Calculated properties

Task: estimate the PBE result for the (010) surface of α-Ga (7.7 Å thick).
Answer: E_vac − EF 4.27 eV
Measurements on Ga (A11, Cmce) find a work function of 4.16 eV (photoelectric).

Task: estimate the PBEsol result for a tantalum dopant on a tungsten site in Nb3W (space group Fm-3m) (1 out of 8) (remark: doubtful: it includes the strain energy of another functional's geometry).
Answer: substitution energy 0.16 eV

Q: What does PBEsol give for the (101) surface of LiMgN (space group P42/mmc) (8.6 Å thick)?
A: The ionization potential (IP) is 3.25 eV.

Q: What does SCAN give for the (010) surface of SnGeN2 (space group Ima2) (7.7 Å thick)?
A: The electron affinity is 3.41 eV.

Q: What does PBE+D3 give for a carbon dopant on a nitrogen site (site 1 of 8) in Ge3Si3N8 (space group Pm) (6.25% C substitution)?
A: The net spin magnetisation per cell is 1 μB and the maximum spin magnetic moment on a single atom is 0.553 μB.

Q: What does PBE give for a neutral Co vacancy (next to 8 Co and 4 Mo) in TaMoCo6 (space group P4/mmm) (32-atom cell, from the pure elements)?
A: The E_f is 2.14 eV.

Q: What does PBE give for the neutral lithium interstitial in Mg3CdS4 (space group Pm-3m) (32-atom cell, μi = μi(pure element)) (remark: doubtful)?
A: The E_f is 0.49 eV.

Q: What does revPBE give for the (001) surface of rutile VO2 (space group P42/mnm) (6.8 Å thick)?
A: The E_vac − EF is 4.01 eV.
Experiment gives VO2 (P21/c) a work function of 4.81 eV.

Task: estimate the r2SCAN+D3(BJ) result for a zirconium dopant on a hafnium site in HfNI (space group R-3m) (1 out of 8).
Answer: substitution energy 0.04 eV

Q: What does r2SCAN give for a ruthenium dopant on an osmium site in SrCaOsH6 (space group F-43m) (1 out of 4)?
A: The substitution energy is -0.11 eV.

Q: What does LAK give for NaBiS2 (space group R-3m) (remark: doubtful: it includes the strain energy of another functional's geometry)?
A: The formation energy is -0.87 eV/atom.

Task: estimate the HSE06@PBE result for the (010) surface of CdHg2ZnS4 (space group Cm) (6.2 Å thick).
Answer: ionization potential (IP) 6.47 eV

Q: What does PBEsol give for the neutral lithium interstitial in Ge5Si (space group P63mc) (Ge-rich environment, 48 atoms per supercell) (remark: doubtful: it includes the strain energy of another functional's geometry)?
A: The E_f is -0.23 eV.

Task: estimate the r2SCAN result for a tantalum dopant on a scandium site in CsCl-type ScCu (1 out of 16).
Answer: substitution energy 1.34 eV

Q: What does PBEsol give for La2Y2Sc3AlO12 (space group P-4)?
A: The formation energy is -3.49 eV/atom.

Task: estimate the PBEsol result for the (100) surface of SiO2 (space group P21) (4.3 Å thick).
Answer: ionization potential (IP) 8.38 eV
In experiments on SiO2 (amorphous), the ionisation energy is 9.4 eV.